Simulation summary

Calculations on a two-dimensional (2D) nanosheet of BiSb3SeTe5 in Cm, no. 8 (3 layers) with PBE+D3(BJ) (remark: doubtful) yield an electron affinity of 4.29 eV.